antipolar orthorhombic (Pbca) Hf0.5Zr0.5O2 with Te on 12.5% of the cation sites, stress-free, one quasi-random Hf14Zr14Te4O64 cell
functional: r²SCAN+rVV10
remark: not checked against measurements
calculated VBM–CBM gap (counting any defect levels): 3.22 eV

amorphous In-Ga-Zn oxide (In:Ga:Zn = 1:3:2), O atom (bonded to 1 In and 2 Ga; 2.18 Å from the defect) at interstitial H (charge +1; as a hydroxyl; nearest metals Ga at 2.4 Å, Zn at 2.5 Å, Ga at 2.9 Å, In at 3.0 Å and In at 3.0 Å)
functional: r2SCAN
remark: not checked against measurements; a learned potential made the glass; without the cell's charged background, about 0.2 eV higher per unit of positive charge; with the core hole its sign may differ
initial-state ΔBE(O 1s) vs. the O mean in the defect-free film: 0.44 eV
ΔEB(O 1s, initial state) with respect to the same site in the defect-free cell: 0.28 eV

a-HfO2 slab with 6.7 surface OH per nm², reaction HfCl4 → HfCl3* + Cl* at a full inhibitor layer of 2,2,6,6-tetramethyl-3,5-heptanedione (enol) (bound by Hthd + OH* → C11H19O2* + H2O; 1.7 per nm²), less one molecule per cell,, surface cell area 1.19 nm², p = 10 Pa
functional: transition-state theory on optB88-vdW//r²SCAN+rVV10
remark: not checked against measurements; one patch of a glass that a learned potential made; with estimated vibrations
log10 of the rate constant from the adsorbed state in s⁻¹ at 250 °C: 8.8

bare, unpassivated (110) RuAl, surface Ru atom (bonded to 6 Al and 4 Ru, and to 2 C and Co of the adsorbate; 0.2 Å above the adsorbate-free surface's top heavy atom) beside intact adsorbed dicobalt hexacarbonyl tert-butylacetylene, coverage 1.00 × 10¹⁴ cm⁻²
functional: r²SCAN+rVV10
remark: at best metastable, as a reacted form is lower
Ru–Co bond length to the adsorbate: 2.63 Å